Sr<sub>2</sub>Mg<sub>3</sub>ZnSn<sub>4</sub> [P-4m2, tetragonal]; r2SCAN meta-GGA; volume-specific absorption cross-section σ<sub>abs</sub>/V of a small sphere in H₂O (400–700 nm) 9.6 μm²/μm³; volume-specific absorption cross-section σ<sub>abs</sub>/V of a small sphere in H₂O (700–1350 nm) 7.3 μm²/μm³
CeIrAl4Si2 [P4/mmm]; r2SCAN meta-GGA; d(log moment)/d(log volume) 0.94; inverse volume compressibility 107 GPa